Calculations on rhombohedral MgZrO3 (space group R3c, rhombohedral) with r2SCAN yield an rms thermal displacement of Mg atoms parallel to c at 298 K of 0.076 angstrom, an rms displacement of Mg perpendicular to c at 298 K of 0.071 angstrom, an rms thermal displacement of Zr atoms parallel to c at 298 K of 0.059 angstrom, an rms displacement of Zr perpendicular to c at 298 K of 0.059 angstrom, an rms thermal displacement of O atoms parallel to c at 298 K of 0.075 angstrom and an rms displacement of O perpendicular to c at 298 K of 0.071 angstrom.